| Crystal | Symmetry | System | Theory | Remark | b(⁶¹Ni) (A∥ = a_iso + 2b) [MHz] |
|---|---|---|---|---|---|
| monoclinic HfO2 | P21/c, No. 14 | Hf-site Ni, charge +1, spin 1/2, about C1 symmetry, nucleus: Ni with 6 O at 1.84 to 2.06 Å, part of the defect, 1.95 Å from the atom with the most spin | DFT-HSE06 | transition-metal guests' couplings missed their lab check; a lower, rearranged state exists; the ground state is unsure; the orbital term is left out, and may be large | -1.16 |